{"compound": "CdSeMoO6", "system": "two-dimensional crystal, +3% biaxial strain in its plane", "method": "PET-MAD-S 1.6 (machine-learned potential)", "total energy per atom referenced to zero strain [meV atom⁻¹]": 10.54, "mean in-plane 2D stress (positive = tensile) [N/m]": 3.592}
{"compound": "Cd2SSe", "space_group": "P-4m2", "system": "+1% uniaxial strain along [100]", "method": "Stillinger-Weber (force field)", "min. optical phonon freq. at Γ (imag. as negative) [1/cm]": 117.2}
{"compound": "Cs2NaInCl6", "space_group": "P4/mmm", "system": "at 8 GPa", "method": "DFT-LDA", "atomic volume [Å³ per atom]": 23.0}
{"compound": "wurtzite BeTe", "method": "RPBE", "calculated minimum direct energy gap [eV]": 2.928, "expt.": "BeTe (zinc blende, F-43m): smallest direct gap = 4.1 eV (300 K, optical reflection)"}
{"compound": "tetragonal SnTiCa2O6", "space_group": "I4/m, #87", "method": "DFT (PBEsol)", "calculated electronic band gap [eV]": 3.15}
{"compound": "orthorhombic ZrHf3O8", "space_group": "Amm2, #38", "system": "+2.25% shear strain between [010] and [100]", "method": "HSE06@PBE", "calculated electronic band gap [eV]": 6.32}
{"compound": "orthorhombic SnZnNiO4", "space_group": "Imma, #74", "method": "PBE+U", "net magnetic moment μ [Bohr magnetons per atom]": 0.00}
{"compound": "rhombohedral Zn4S2SeTe", "space_group": "R3m, #160", "method": "DFT (PBEsol)", "electron effective mass m* [m0]": 0.11}
{"compound": "rhombohedral BiPFe2O6", "space_group": "R3m, #160", "system": "spins ferromagnetic", "method": "DFT (PBEsol)", "density of states within about 0.2 eV of the Fermi energy [states/eV per atom]": 0.359, "spin polarisation in the vicinity of the Fermi level [%]": -99.25, "largest on-site spin moment [μ_B]": 3.442}
{"compound": "rock-salt CeSb", "system": "+1% biaxial strain in the (001) plane", "method": "DFT (PBEsol)", "remark": "doubtful", "density of states within about 0.2 eV of the Fermi energy [states/eV per atom]": 3.343, "spin polarisation in the vicinity of the Fermi level [%]": 87.58}
{"compound": "Mg3Cd5O8", "space_group": "P3m1", "method": "DFT (PBEsol)", "atomic volume [Å³ per atom]": 14.6}
{"compound": "rhombohedral Zn3CdS3Se", "space_group": "R3m, #160", "system": "+3% biaxial strain in the (0001) plane, other dimensions held", "method": "r2SCAN meta-GGA", "calculated minimum direct energy gap [eV]": 1.754}